DFT results

Crystal; Symmetry; Case; Method; Remark; Result
RuIr₃; #12; neutral Ru(Ir) (site 3 of 3), cell size N_atoms = 32; HSE; -; density of electronic states g(E) within roughly 0.4 eV on either side of the Fermi level 0.707 states/eV per atom
ScZr₂Al; #123; Hf(Zr), Hf doping level: 25%; LDA; -; density of electronic states g(E) within roughly 0.4 eV on either side of the Fermi level 0.970 states/eV per atom
V₂NiSi₂; #12; Cu(Ni), substituted fraction x = 1/6; r²SCAN; -; density of electronic states g(E) within roughly 0.4 eV on either side of the Fermi level 0.598 states/eV per atom
Pd₅Al₆; #12; Zn(Al) (12-fold site), substituted fraction x = 1/30; HSE; -; density of electronic states g(E) within roughly 0.4 eV on either side of the Fermi level 0.265 states/eV per atom
Al₂GeSe; #47; -; r²SCAN; -; density of electronic states g(E) within roughly 0.4 eV on either side of the Fermi level 0.234 states/eV per atom
YScAgIn; F-43m; neutral Ag-on-In antisite, 32-atom cell; r²SCAN; -; density of electronic states g(E) within roughly 0.4 eV on either side of the Fermi level 0.757 states/eV per atom
AlB2-type scandium diboride; -; -; HSE; -; density of electronic states g(E) within roughly 0.4 eV on either side of the Fermi level 0.225 states/eV per atom
HfPt₂NiSi₄; #6; neutral Hf(Ni), cell size N_atoms = 32; LDA; -; density of electronic states g(E) within roughly 0.4 eV on either side of the Fermi level 0.402 states/eV per atom
Ga₅As₃Te₃; #25; Ge(Ga) (next to 3 As and 1 Te), substituted fraction x = 1/15; HSE; -; density of electronic states g(E) within roughly 0.4 eV on either side of the Fermi level 0.097 states/eV per atom
Mg₃Pt₁₂Ge; #123; neutral Pt(Mg) (site 1 of 2), cell size N_atoms = 32; GGA-PBEsol; -; density of electronic states g(E) within roughly 0.4 eV on either side of the Fermi level 0.753 states/eV per atom
YbRu₂P₂; #139; neutral V(Yb), cell size N_atoms = 25; HSE12; doubtful; density of electronic states g(E) within roughly 0.4 eV on either side of the Fermi level 0.263 states/eV per atom
PdAl2; Fm-3m; Fe substituting for Pd, 1 in 16; GGA-PBEsol; -; density of electronic states g(E) within roughly 0.4 eV on either side of the Fermi level 0.399 states/eV per atom
NbRu3Co2Al4; P4mm; neutral Ru vacancy (next to 8 Al, 2 Co and 4 Ru), 40-atom cell; r²SCAN; -; density of electronic states g(E) within roughly 0.4 eV on either side of the Fermi level 0.517 states/eV per atom
MoCu₃Te₄; #215; P(Te), substituted fraction x = 1/16; r²SCAN; -; density of electronic states g(E) within roughly 0.4 eV on either side of the Fermi level 0.621 states/eV per atom
Ta₂Nb₃Ru₅; #10; neutral Ta(Ru) (next to 4 Nb, 6 Ru and 4 Ta), cell size N_atoms = 30; r²SCAN+SOC; -; density of electronic states g(E) within roughly 0.4 eV on either side of the Fermi level 0.692 states/eV per atom
Cu₂BrCl₃; #6; -; rev-vdW-DF2; -; "density of electronic states g(E) within roughly 0.4 eV on either side of the Fermi level 0.562 states/eV per atom; degree of spin polarisation around EF -7.64 %; maximum local spin moment 0.448 μ_B"
U₂Ir₂Sn; #127; In(Sn), In doping level: 25%; GGA-PBEsol; -; "density of electronic states g(E) within roughly 0.4 eV on either side of the Fermi level 2.112 states/eV per atom; degree of spin polarisation around EF 42.71 %; maximum local spin moment 0.820 μ_B"
La₂Mn₃RhP₄; #115; -; r²SCAN+rVV10; -; density of electronic states g(E) within roughly 0.4 eV on either side of the Fermi level 0.738 states/eV per atom
InAl3B4As8; Cm; P substituting for As (site 7 of 8), 1 in 24; r²SCAN+SOC; -; density of electronic states g(E) within roughly 0.4 eV on either side of the Fermi level 0.064 states/eV per atom
Pt₂S₂SeTe; #10; neutral Pt(Te), cell size N_atoms = 24; mBEEF; -; density of electronic states g(E) within roughly 0.4 eV on either side of the Fermi level 0.099 states/eV per atom
Nb₇Au; #123; -; GGA-PBEsol; -; density of electronic states g(E) within roughly 0.4 eV on either side of the Fermi level 0.879 states/eV per atom
AuCu₂Zn; #123; neutral Cu(Zn), cell size N_atoms = 32; HSE; -; density of electronic states g(E) within roughly 0.4 eV on either side of the Fermi level 0.238 states/eV per atom
Sc₂ZnAl₃; #166; -; r²SCAN+SOC; -; density of electronic states g(E) within roughly 0.4 eV on either side of the Fermi level 0.628 states/eV per atom
Pt3AgCu2Al2; Pmmm; Cd substituting for Cu, 1 in 8; r²SCAN+SOC; -; density of electronic states g(E) within roughly 0.4 eV on either side of the Fermi level 0.270 states/eV per atom
Ca₂AuAg; #225; Pb(Au), substituted fraction x = 1/8; WC; -; density of electronic states g(E) within roughly 0.4 eV on either side of the Fermi level 0.589 states/eV per atom
Ag₃BiTe₄; #12; Sb(Te) (next to 4 Ag and 2 Bi), substituted fraction x = 1/12; MS-PBEl; -; density of electronic states g(E) within roughly 0.4 eV on either side of the Fermi level 0.424 states/eV per atom
inverse Heusler Fe₂CoGe; -; -; r²SCAN; -; "density of electronic states g(E) within roughly 0.4 eV on either side of the Fermi level 0.575 states/eV per atom; degree of spin polarisation around EF -24.44 %; maximum local spin moment 2.799 μ_B"
CaPdCuZn; #160; Sr(Ca), substituted fraction x = 1/8; HSEsol; -; density of electronic states g(E) within roughly 0.4 eV on either side of the Fermi level 0.339 states/eV per atom
Cr₂NbMoN₄; #156; -; HSE; doubtful: a missing or small moment may come from starting with too little spin, or none; density of electronic states g(E) within roughly 0.4 eV on either side of the Fermi level 0.367 states/eV per atom
Hf₂Ni₃CuAl₂; #156; -; r²SCAN; -; density of electronic states g(E) within roughly 0.4 eV on either side of the Fermi level 0.452 states/eV per atom
C15b MgLaNi₄; -; neutral V(La), cell size N_atoms = 24; GGA-PBEsol; -; density of electronic states g(E) within roughly 0.4 eV on either side of the Fermi level 0.974 states/eV per atom
Zr₃Ti₃Au₂; #25; neutral Zr(Au) (site 1 of 2), cell size N_atoms = 32; GGA-PBEsol; -; density of electronic states g(E) within roughly 0.4 eV on either side of the Fermi level 1.159 states/eV per atom